Computed values

crystal  symmetry  system  theory  remark  result
Ba5Co5O14  P-3m1  -  r2SCAN meta-GGA  -  E_form -2.1 eV atom⁻¹
rhombohedral Rb2ScInBr6  R-3  neutral point defect In_i, 30-atom cell  WC  -  calculated largest gap near EF 2.218 eV; calculated energy gap between occupied and unoccupied states 0.146 eV
tetragonal FeAlGe  P4/nmm  -  AM05  -  DOS near EF (about ±0.2 eV) 0.608 states/eV per atom
hexagonal VSe (vanadium monoselenide)  P63/mmc  point defect P_V, 1 in 18  r2SCAN meta-GGA  not the ground state  DOS near EF (about ±0.4 eV) 0.212 states/eV per atom; degree of spin polarisation around EF 48.03 %; total spin moment per cell 49.85 μ_B; maximum local spin moment 2.667 μ_B